First-principles data

PBEsol run on In2AlN3(010) surface [Imm2, No. 44], 20.3-Å-thick slab finished: electron affinity (EA) = 4.62 eV